Simulation summary

| compound | symmetry | system | theory | remark | result |
|---|---|---|---|---|---|
| CaY2Te4 | P2/m, #10 | - | r2SCAN+rVV10 | - | max. phonon frequency 220 cm^-1; frequency of the uppermost LO branch as q → 0 220 cm^-1; centroid of the phonon DOS 116 cm^-1; Debye temperature from the first moment of the phonon density of states 223 K; maximum phonon gap 0 cm^-1; ZPVE 21.6 meV atom⁻¹ |
| AgIr(SO4)2 | C2/m, #12 | - | r²SCAN | has imaginary modes | ωLO,max 1279 cm^-1 |
| Zn2MnPd2O8 | C2/m | - | r²SCAN | - | energy above the convex hull 39 meV atom⁻¹; energy of cohesion 4.03 eV per atom; mass per unit volume 6.18 g/cm^3 |
| CsAgBr2 | Cmcm, #63 | electron carriers | HSE06 + SOC | - | Seebeck coefficient S at T = 900 K and doping concentration 1e+18 cm⁻³ -491 μV/K; Seebeck coefficient S at T = 900 K and doping concentration 1e+19 cm⁻³ -296 μV/K; Seebeck coefficient S at T = 900 K and doping concentration 1e+20 cm⁻³ -123 μV/K |
| Zr3Al4C6 | R-3m, #166 | - | r²SCAN | - | free-carrier plasma frequency 2.5 eV; vF,rms 0.45 ×10⁶ m/s; electronic density of states N(EF) for both spin directions 0.15 per eV per atom; λ 0.22; transport electron-phonon coupling constant 0.27; λtr-weighted median phonon energy 52 meV |
| Pb3GeO5 | P2_1, #4 | - | r²SCAN | - | C46 1.8 GPa |
| BaMg2V2O8 | I4_1/acd, #142 | at 300 K | r²SCAN | - | lattice thermal conductivity κL in the a direction 2.4 W/mK; b-direction phonon thermal conductivity kph 2.4 W/mK; lattice thermal conductivity along [001] 4.4 W/mK |
| BaGeTeO6 | P-31c, #163 | at 600 K | r²SCAN | - | phonon frequency below which 50% of the heat is carried 72 cm^-1; phonon frequency below which 90% of the heat is carried 294 cm^-1 |